Calculated properties

Q: What does r²SCAN give for TiAlSi in #63?
A: The magnetic moment is 0.00 μB/atom.